Computed values

VTi7 (space group No. 187)
functional: MEAM (force field)
remark: without LO-TO splitting
highest Γ-point phonon frequency: 280 cm⁻¹

TiMg2SiO6 (space group No. 146)
functional: GGA-PBEsol
me*: 2.09 m_0

ordered SnSi1.5Ge0.5C2 (space group No. 160), at 4.5 GPa
functional: optB88-vdW
average volume per atom: 14.5 Å³ per atom

Ti2PdZn (space group P4/mmm), -1% biaxial strain in the (001) plane
functional: GGA-PBEsol
cell length a: 3.167 Å
lattice parameter c: 6.003 Å
D_calc: 7.378 g/cm3
nearest-neighbor distance averaged over all atoms: 2.692 Å
shortest Zn–neighbor distance in the first coordination shell: 2.689 Å
maximum distance from Zn to its first-shell neighbors: 3.167 Å

nickel diarsenide (space group No. 15)
functional: LDA
minimum optical phonon frequency ω_min at the Γ point (imaginary modes negative): 28.68 cm⁻¹

2H-copper gallium oxide (space group No. 194)
functional: HSE06
theoretical E_gap: 2.43 eV
lab value: CuGaO2 (phase not stated): optical gap 3.6 eV (direct absorption edge, at F and L points)

Al5InP6 (space group No. 8)
functional: revPBE
remark: doubtful: it includes the strain energy of another functional's geometry
E_f: -0.56 eV/atom

K4ZnP2 (space group R-3m), +1% biaxial strain in the (0001) plane, other dimensions held
functional: GGA-PBEsol
minimum optical phonon frequency ω_min at the Γ point (imaginary modes negative): 51.24 cm⁻¹

ordered Ge0.5Si0.5S2 (space group No. 82)
functional: GGA-PBE
reciprocal of the direction-averaged inverse hole effective mass: 1.139 m_0

TiYLa2O6 (space group No. 156)
functional: GGA-PBEsol
remark: doubtful
largest single-site spin moment (m_max): 0.838 μ_B

indium(I) bromide (space group No. 63), +2% uniaxial strain along [100]
functional: LDA
strain energy Es: 0.494 meV/atom
uniaxial tensile stress (negative in compression): 0.338 GPa

Ag5InSn2 (space group Pmm2), at 1 GPa
functional: PET-OMAD-S (machine-learned potential)
average volume per atom: 19.0 Å³ per atom